{"compound": "trigonal W₂MoS₉", "space_group": "P3̄m1", "method": "PET-MAD-S 1.6 (machine-learned potential)", "average volume per atom [A^3/atom]": 25.3}
{"compound": "K2NaGaP2", "space_group": "Ibam", "system": "+3% uniaxial strain along [010]", "method": "PBE+D4", "computed direct band gap [eV]": 1.288}
{"compound": "monoclinic Ni₃Ag₃Sn₂", "space_group": "Pm", "method": "DFT-PBEsol", "ΔEf [eV atom⁻¹]": -0.01}
{"compound": "WMo3SSe7", "system": "sheet, +2% biaxial strain in its plane", "method": "HSE06@PBE", "computed bandgap [eV]": 1.77}
{"compound": "rhombohedral zinc metastannate", "space_group": "R32", "system": "(0001) biaxial strain, ε = +2%", "method": "DFT-PBEsol", "ε⊥ (normal to the (0001) plane) [%]": -1.744}
{"compound": "TiTa8AlC6", "space_group": "P-6m2", "system": "+2.4% biaxial strain in the (0001) plane", "method": "DFT-PBEsol", "lattice constant a [Å]": 3.178, "lattice parameter c [Å]": 24.11, "mass density [g/cc]": 12.55, "avg. NN distance rNN [Å]": 2.294, "minimum first-shell coordination distance d_min of C [Å]": 2.176, "maximum first-shell C–neighbour separation r_max [Å]": 2.255}
{"compound": "wurtzite copper iodide", "system": "+3% uniaxial strain parallel to [0001]", "method": "AM05", "energy relative to the unstrained structure [meV/atom]": 4.511}
{"compound": "luzonite Al₀.₂₅Ga₀.₇₅As", "space_group": "P4̄3m", "method": "PET-OMAD-S (machine-learned potential)", "average volume per atom [A^3/atom]": 22.8}
{"compound": "GeSiO4", "space_group": "P21", "method": "PET-OMat-S (machine-learned potential)", "average volume per atom [A^3/atom]": 15.5}
{"compound": "rhombohedral bismuth phosphide", "space_group": "R3m", "method": "DFT (r2SCAN)", "ΔEf [eV atom⁻¹]": 0.09}
{"compound": "tetragonal tungsten triselenide", "space_group": "P4̄2₁m", "system": "(001) biaxial strain, ε = -1.6%", "method": "GFN1-xTB (tight binding)", "remark": "doubtful: it relaxed to a cell whose proportions differ from the given one's by over 8%", "average volume per atom [A^3/atom]": 32.5}
{"compound": "monoclinic Ta₂WMo₃C₆", "space_group": "Cm", "method": "DFT (LDA)", "remark": "doubtful: it includes the strain energy of another functional's geometry", "ΔEf [eV atom⁻¹]": -0.16}
{"compound": "cubic BaPbFeBiO₆", "space_group": "F4̄3m", "system": "(111)-layered antiferromagnetic order", "method": "DFT (r2SCAN)", "net magnetization [Bohr magnetons per atom]": 0.00}
{"compound": "tetragonal AgBiO₂", "space_group": "P4mm", "method": "DFT (r2SCAN)", "average volume per atom [A^3/atom]": 15.4}
{"compound": "monoclinic KSbO₂", "space_group": "C2/c", "method": "DFT-PBE", "remark": "doubtful: it includes the strain energy of another functional's geometry", "ΔEf [eV atom⁻¹]": -1.37}
{"compound": "2H-silver nickelate", "space_group": "P6₃/mmc", "system": "with the lattice vectors of AuNiO₂", "method": "DFT-PBEsol", "net magnetization [Bohr magnetons per atom]": 0.18}
{"compound": "klockmannite copper(II) selenide", "system": "(0001) biaxial strain, ε = +0.8%", "method": "DFT-PBEsol", "ε⊥ (normal to the (0001) plane) [%]": -0.346}
{"compound": "tetragonal Ag₂Cu₂Al₃", "space_group": "I4mm", "system": "+1% biaxial strain parallel to (001), zero out-of-plane strain", "method": "DFT (r2SCAN)", "avg. NN distance rNN [Å]": 2.602, "minimum first-shell coordination distance d_min of Cu [Å]": 2.497, "maximum first-shell Cu–neighbour separation r_max [Å]": 2.797}
{"compound": "monoclinic ordered Ge₀.₂₅Si₀.₇₅O₂", "space_group": "C2", "system": "-0.8% uniaxial strain parallel to [100]", "method": "DFT (r2SCAN)", "computed direct band gap [eV]": 5.321}
{"compound": "orthorhombic Sr₄Pd₄NiP₅", "space_group": "Cmcm", "method": "DFT-PBE", "lattice constant a [Å]": 4.115, "unit-cell parameter b [Å]": 31.31, "lattice parameter c [Å]": 8.757}
{"compound": "hexagonal NiSe", "space_group": "P63/mmc", "method": "SevenNet-l3i5 (machine-learned potential)", "remark": "doubtful: it includes the strain energy of another functional's geometry", "total energy with respect to the R3m structure [meV/atom]": 62.36}
{"compound": "Ag2CuIn", "space_group": "P3m1", "method": "PET-MAD-S 1.6 (machine-learned potential)", "lowest ω_opt(Γ) (< 0 if imaginary) [cm-1]": 34.60}
{"compound": "rhombohedral Zn₂SnSiO₆", "space_group": "R3", "system": "+2.4% biaxial strain parallel to (0001), zero out-of-plane strain", "method": "DFT (r2SCAN)", "hole conductivity effective mass (directional harmonic mean) [m₀]": 3.007, "energy relative to the unstrained structure [meV/atom]": 17.59, "⟨σ∥⟩ (tension positive) [GPa]": 10.86}
{"compound": "wurtzite aluminum antimonide", "measured": "AlSb (zincblende, F-43m): shear modulus = 31.1 GPa (isotropic polycrystal average), Young's modulus = 79.4 GPa (isotropic polycrystal average)", "method": "DFT (r2SCAN)", "GH [GPa]": 31.74, "isotropic Young's modulus in the Voigt–Reuss–Hill (VRH) scheme [GPa]": 80.01, "stiffness matrix element C11 [GPa]": 102.4, "stiffness matrix element C12 [GPa]": 37.06, "stiffness matrix element C13 [GPa]": 25.67}
{"compound": "rhombohedral ordered Sn₀.₂₅Si₀.₇₅", "space_group": "R3m", "method": "SevenNet-0 (machine-learned potential)", "compression modulus [GPa]": 62}
{"compound": "tetragonal ordered SnS₀.₄Te₀.₆", "space_group": "I4/mmm", "method": "DFT-PBEsol", "ΔEf [eV atom⁻¹]": -0.31}
{"compound": "rhombohedral ZrW₃TiC₅", "space_group": "R3m", "system": "+2.4% biaxial strain parallel to (0001), zero out-of-plane strain", "method": "DFT (r2SCAN)", "electronic DOS in a window of about ±0.2 eV centered on the Fermi energy [states/eV per atom]": 0.404}
{"compound": "Cd₃Pb₂SiCl₁₈", "system": "freestanding sheet", "method": "DFT-PBEsol", "ΔEf [eV atom⁻¹]": -0.93}
{"compound": "hexagonal Pb₃Si₃N₈", "space_group": "P6̄", "method": "PET-OMAD-S (machine-learned potential)", "stiffness matrix element C44 [GPa]": 49.02, "Poisson's ratio (Voigt–Reuss–Hill average)": 0.267, "polycrystalline longitudinal sound velocity [km/s]": 5.253, "S-wave velocity of the polycrystalline material [km/s]": 2.962, "elastic Debye temperature θD [K]": 410.7}
{"compound": "trigonal ordered Cd₀.₅Hg₀.₅Te", "space_group": "P3m1", "system": "-0.5% uniaxial strain parallel to [112̄0]", "method": "Stillinger-Weber (force field)", "energy relative to the unstrained structure [meV/atom]": 0.123, "σ (uniaxial, tension positive) [GPa]": -0.237}
{"compound": "cubic Hf₃NbO₈", "space_group": "Pm3̄m", "method": "DFT-PBEsol", "average volume per atom [A^3/atom]": 10.6}
{"compound": "cubic Ag₃Bi", "space_group": "Pm3̄m", "method": "DFT-PBE", "ΔEf [eV atom⁻¹]": 0.06}